Calculated properties

HSE06 predicts that interstitial N next to interstitial N in monoclinic HfO2 [P21/c] (charge -1, spin 1/2, about Ci symmetry, nucleus: Hf with 7 O at 2.04 to 2.28 Å and 1 N at 2.43 Å, 2.43 Å from the atom with the most spin, mean of 2 alike) (remark: hardly checked against measurements for such a metal; the orbital term is left out, and may be large; the isotropic part lacks core polarization) has a ¹⁷⁷Hf HFC principal value Aii (lowest in magnitude) of 20.0 MHz, a ¹⁷⁷Hf A-tensor eigenvalue of intermediate magnitude of 21.0 MHz and a ¹⁷⁷Hf A-tensor eigenvalue of largest magnitude of 29.0 MHz.